Formula & System & Functional & Remark & Result \\
\hline
α-cristobalite SiO2(101) with 4.9 single silanols per nm² & etch step (*O)3SiF + HCOOH(g) → (*O)2SiF(OCHO) + *OH (HCOOH breaking the Si-O back bond), 1.63 nm² cell & r2SCAN+rVV10 & not checked against measurements & adsorption energy before reaction (negative if bound) -0.71 eV; reaction energy (from the separated reactants to the product) 0.54 eV; reaction energy (from the separated reactants to the product, at the best site found) -0.15 eV \\
H-terminated Si(100)-(2×1), one H per dimer atom & etch step H2O2(g) → H2O (near the surface, with no covalent bond to it) + O (on the site's own Si and its neighbour Si), with the surface's Si-Si (the named bond) parted (the first reaction of H2O2 near the Si-Si dimer bond of (*O)(*Si)(*SiH)SiH; O inserted in one of its back bonds), 1.18 nm² cell & HSE06-D3(BJ)//r2SCAN+rVV10 with a CCSD(T) cluster correction & not checked against measurements & adsorption energy before reaction (negative if bound) -0.32 eV; reaction energy (from the separated reactants to the product) -5.97 eV \\
H-covered Si0.5Ge0.5(001)-2×1, coherently strained to Si (−2.0% in-plane strain) & reaction Ge2H6(g) + H* → GeH3* + GeH4(g) (exchange with a surface group; the molecule's Ge atom gives one of its own H atoms to the leaving group, and takes the surface's) at a surface Si atom, 2.36 nm² cell & ωB97M-V//r2SCAN+rVV10 with a CCSD(T) cluster correction & not checked against measurements; one random arrangement of the alloy & adsorption energy before reaction (negative if bound) -0.48 eV; reaction energy (from the separated reactants to the separated products) -0.18 eV; reaction energy (from the separated reactants to the adsorbed products, before desorption) -0.39 eV; desorption energy of the gaseous product 0.21 eV \\